DFT results

With r²SCAN+rVV10, we obtain for In(CH3)3 adsorbate on the bare Mo(110) surface (associative (non-dissociative) adsorption at 0.89 nm⁻²) (remark: partly dissociated, with a bond stretched by over 18%; at best metastable, as a reacted form is lower in r2SCAN+rVV10) a shortest interfacial In-Mo bond, adsorbate In to substrate Mo of 2.92 Å, a shortest interfacial C-Mo bond, adsorbate C to substrate Mo of 2.21 Å, a shortest interfacial H-Mo bond, adsorbate H to substrate Mo of 2.13 Å, a maximum change in In–C bond length upon adsorption of 0.409 Å and a maximum change in C–H bond length upon adsorption of 0.047 Å.